La2Mn2O7 (space group Fd-3m, no. 227) was studied in r²SCAN+U, where its magnetic moment per atom equals 0.55 μB/atom.

C12H10Cd2N16 (space group P-1, no. 2) was studied in r²SCAN+rVV10, where its G equals 6.4 GPa, its elastic modulus (E) equals 17.1 GPa, its Poisson's ratio (μ) equals 0.34, its density equals 2.25 g cm⁻³, its incompressibility K equals 17.2 GPa and its Ranganathan–Ostoja-Starzewski anisotropy index equals 2.0.